DFT results

Compound & Symmetry & Case & Theory & Remark & Calculated E$_{gap}$ [eV] & measured \\
\hline
Ti4CuGaN2 & P-6m2 & (11-20) surface, 4.4 Å film & HSE06 & - & 0.00 & - \\
CsHg2InSe4 & I222 & - & HSE06 & - & 2.46 & - \\
ZnAgPS$_3$O & #1 & - & PBEsol & - & 2.14 & - \\
Al$_4$PtRh$_3$(110) slab & #123 & film 10.4 angstroms in thickness & r2SCAN & - & 0.00 & - \\
Co$_2$CuSrF$_8$ & #65 & - & PBEsol+U & - & 1.64 & - \\
Mo$_3$VNb(001) slab & #63 & film 8.8 angstroms in thickness & BEEF-vdW & - & 0.00 & - \\
RhCoBaGe$_2$(100) slab & #119 & film 4.1 angstroms in thickness & PBEsol+DMFT & - & 0.00 & - \\
LaOAt & P4/nmm & sheet, 2 layers & HSE06+D3 & - & 4.33 & - \\
KAuBr3 & - & (100) film, about 11 Å thick (on the ordered crystal's own axes), with I for the outermost Br & HISS & - & 1.04 & - \\
CoScBN(100) slab & #129 & film 9.9 angstroms in thickness & r2SCAN & - & 0.00 & - \\
Zr$_2$N$_2$O(010) slab & #12 & film 8.5 angstroms in thickness & HSE06 & - & 2.53 & - \\
GeSbTe & #52 & freestanding sheet, 1 monolayer & r2SCAN & - & 1.49 & - \\
NiCoAs(110) slab & #216 & film 3.8 angstroms in thickness & LDA & - & 0.00 & - \\
SnTa$_8$ & #139 & - & HSE06 & - & 0.00 & - \\
platinum disulfide & #58 & - & HSE06 & - & 0.00 & PtS2 (P-3m1): band gap = 0.95 eV \\
Ag$_4$Pd$_5$Mg(101) slab & #123 & film 12.3 angstroms in thickness & HISS & - & 0.00 & - \\
Sn$_2$SSe$_3$ & #2 & freestanding sheet, 2 monolayers & HSE06+D3 & - & 1.50 & - \\
ScNiAl2 & Cmcm & (001) surface, 10.0 Å film & GAM & - & 0.00 & - \\
Cu$_4$GaY$_3$O$_8$ & #12 & - & GW (G₀W₀@PBEsol) & - & 2.53 & - \\
Ni$_5$Ir(110) slab & #12 & film 12.8 angstroms in thickness & PBEsol & - & 0.00 & - \\
Al$_4$Ba$_3$ & #71 & - & r2SCAN & - & 0.00 & - \\
RhIr$_4$Mo$_5$(110) slab & #123 & film 7.7 angstroms in thickness & HSE06 & - & 0.00 & - \\
Fe$_3$Mn$_5$Nb$_8$ & #221 & - & HISS & - & 0.00 & - \\
AgAl2In3Se8 & P-4 & - & HSE06 & - & 1.23 & - \\
tin ditelluride(0001) slab & #164 & film 11.4 angstroms in thickness & HSE06 & - & 0.00 & - \\
MnCoS$_3$(010) slab & #11 & film 9.8 angstroms in thickness & LDA & doubtful & 0.00 & - \\
Ag2TcI6 & R-3 & - & rVV10 & - & 0.00 & - \\
ZnMnCr$_2$F$_8$(100) slab & #12 & film 6.8 angstroms in thickness & HSE06 & not the ground state & 1.54 & - \\
ZnCaAsH(11-20) slab & #166 & film 10.2 angstroms in thickness & HISS & - & 2.11 & - \\
LuOBiS$_2$ & #129 & - & HSE06+D3(BJ) & - & 1.25 & - \\
Ga$_2$SSe$_2$ & #8 & - & HSE06 & - & 1.64 & - \\
Fe$_5$Si(11-20) slab & #164 & film 5.9 angstroms in thickness & HSE12s & - & 0.00 & - \\